| Compound | System | Theory | Remark | r(O-Zn) at the TS, bond formed [Å] | r(Si-F) at the TS, bond formed [Å] | Silicon-oxygen distance in the transition-state geometry, for the bond that breaks [Å] | r‡(F-Zn), shorter of two cleaved bonds [Å] | F–Zn distance at the saddle point, longer of two bonds broken by the reaction [Å] | ν_imag of the transition state (lower bound) [cm^-1] |
|---|---|---|---|---|---|---|---|---|---|
| fluorinated w-ZnO(10-10) (11.9 F/nm²) | ligand transfer F* + Si(CH3)3(OCH3) → OCH3* + SiF(CH3)3, which hands OCH3 to a top Zn atom (originally bonded to 4 F and 1 O), 1.34 nm^2 surface supercell | r2SCAN+rVV10 | the surface is metastable, as it has a lower form | 2.08 | 1.85 | 2.06 | 2.07 | 3.09 | 117 |